DFT results

Q: What does GGA-PBEsol give for Cs2VMnF6 in Fm-3m?
A: The bulk modulus K is 73 GPa.